Simulation summary

Formula, Case, Functional, Remark, "Log10 of the backward rate constant in s⁻¹ (300 °C, per site at unit coverages)"
breakdown of Zn(C2H5)2 already adsorbed on cobalt (0001) into Zn(C2H5)* and C2H5*, -, harmonic transition-state theory on r2SCAN+rVV10//rev-vdW-DF2, "the same calculation in rev-vdW-DF2 missed its lab check on barriers; it probably has a faster way to split; no saddle, as the path falls straight to the products; a reactant or product has no intact minimum", 1.1
WCl6* + Si* → WCl5* + SiCl* step on Si-terminated tetragonal WSi2(112) bearing a Si precoverage of 14.5 atoms per nm², 1.24 nm² cell, harmonic transition-state theory on rev-vdW-DF2, this method missed its lab check on clean surfaces' barriers; the surface itself rearranges; the layer rearranges into a lower form than its reference; the search may have missed a lower arrangement of the layer, -8.4
the reaction Ir(C2H4)2(Cp)* → Ir(C2H4)(Cp)* + C2H4* on Ir(111), -, harmonic transition-state theory on r2SCAN+rVV10//rev-vdW-DF2, "the same calculation in rev-vdW-DF2 missed its lab check on barriers; an adsorbate's ring lies on the surface, and has nearly left its metal; only an estimate, as no saddle converged", -20.7
the reaction Si2H6* → SiH3SiH2* + H* on Mo(321) precovered with 10.8 F per nm², 1.11 nm² cell, harmonic transition-state theory on rev-vdW-DF2, this method missed its lab check on clean surfaces' barriers; an adsorbed state may be short-lived; the saddle is mainly another motion than the bond's breaking, 11.8